First-principles data

Q: What does MACE-MPA-0 (machine-learned potential) give for neutral antisite arsenic on the aluminum sublattice (next to 3 As and 1 P) in Al<sub>3</sub>B<sub>2</sub>P<sub>3</sub>As<sub>2</sub> (R3m) (70-atom cell, from the pure elements)?
A: The defect formation enthalpy ΔH<sub>f</sub> is 1.7 eV.

Q: What does r2SCAN give for a neutral carbon vacancy (site 1 of 2) in Zr<sub>4</sub>C<sub>3</sub>P (P6<sub>3</sub>/mmc) (48-atom cell, from the pure elements)?
A: The defect formation enthalpy ΔH<sub>f</sub> is 1.8 eV.

Q: What does PBEsol give for BaCu<sub>2</sub>O<sub>2</sub> (I4<sub>1</sub>/amd) (remark: doubtful: it relaxed to a cell whose proportions differ from the given one's by over 8%)?
A: The calculated widest gap in the density of states around E<sub>F</sub> is 1.293 eV and the calculated HOMO-LUMO gap is 1.293 eV.

Task: estimate the HSE06 result for the (11-20) surface of SrGeF6 (R-3m) (7.1 Å film).
Answer: ionisation energy 11.2 eV